DFT results

1T-PtSe₂, [11̄00]–[0001] shear strain: +2.25% / rev-vdW-DF2 / density of states within about 0.2 eV of the Fermi level 0.205 states/eV per atom / energy relative to the unstrained cell 0.896 meV/atom / shear stress 0.582 GPa
TaNbC2 (space group Pm) / PBEsol / volume 12 Å³/atom
Ca₂Hg₃Ge (space group #166), uniaxially strained by +1% along [112̄0] / PET-OMat-S (machine-learned potential) / volume 25 Å³/atom
CoPd (space group Cmmm), +2% uniaxial strain along [001] / EAM (force field) / volume 13 Å³/atom
Hf₄Ni₇Ge₆ (space group #229), uniaxially strained by +0.8% along [001] / MACE-MPA-0 (machine-learned potential) / energy relative to the unstrained cell 0.607 meV/atom / uniaxial stress, positive in tension 1.668 GPa
L12 Pt3Zn (space group Pm-3m) / RPBE / mean Fermi velocity 4.582 10⁵ m/s
BiSbSTe2 (space group R3m) / PBE+D3(BJ) / mean electron effective mass 0.18 m_e
ordered GaSb₀.₇₅P₀.₂₅ (space group #215), lattice fixed to that of Ga₄As₃P / PBE / mean distance to the nearest neighbour 2.387 Å / mean distance from the Sb site to its 4 nearest neighbours 2.516 Å
half-Heusler YPdBi (space group #216) / PET-OMat-S (machine-learned potential) / shear modulus (Hill average) 38.69 GPa / Young's modulus (Hill average) 98.62 GPa / elastic constant C11 118.0 GPa / elastic constant C12 50.30 GPa / elastic constant C44 42.29 GPa / Poisson's ratio (Hill average) 0.275
GeSiO₃ (space group #221) / PBE0@PBE / computed band gap 4.3 eV
Ga₂AlP₃ (space group #36), Cmc21 chemical order, 56% hetero-pairs / MACE-MPA-0 (machine-learned potential) / formation energy -0.5 eV/atom
Ta₃GeSn₂ (space group #156) / PET-OMat-S (machine-learned potential) / volume 23 Å³/atom